Calculated properties

| crystal | symmetry | functional | result |
|---|---|---|---|
| V6C2N | P-31m | r2SCAN+rVV10 | density 6.00 g/cm³; cohesive energy 6.30 eV/atom; states at Fermi level 0.552 per eV per atom |
| Ti2ReCo2Be | P4/mmm | DFT-PBEsol | density 9.32 g/cm³; energy above competing phases 115 meV/atom; states at Fermi level 0.75 per eV per atom |